First-principles data

* NaYSeTe [No. 24], (001)-plane biaxial strain: +1.6%, cell clamped out of plane: PBEsol (remark: doubtful: it relaxed to a cell whose proportions differ from the given one's by over 8%) ε(0) 13.9
* chalcopyrite AgGaS$_{2}$, under uniaxial strain of +1.5% in the [001] direction: r²SCAN+D3(BJ) ε(0) 8.9; vs measured: unstrained AgGaS2 (chalcopyrite, I-42d): static permittivity 8.37
* CaZn$_{7}$O$_{8}$ [No. 156], +2.25% (10-10) biaxial strain: r2SCAN ε(0) 9.3
* Al3SbAs2 [I-4m2]: PBEsol (remark: doubtful) ε(0) 12.5